Calculated properties

## a-InGaZnO4 (low density, 5.53 g/cc), In atom (bonded to 4 O at 2.03 to 2.10 Å), non-defective cell, melt-quench realization 6
DFT-r2SCAN results
remark: such values missed their lab check, which had only other elements; a learned potential made the glass; the sign means little, as η is near 1
¹¹⁵In NMR quadrupolar coupling parameter C_Q: -127 MHz
EFG asymmetry parameter η: 0.91